DFT results

suolunite (Ca2Si2O5(OH)2·H2O), (0 1 0)-oriented surface; r2SCAN+rVV10; γ_surf: 0.99 J m⁻²
GaZn2AgS4(1 0 2) surface [I-42m, tetragonal]; r2SCAN; γ_surf: 0.50 J m⁻²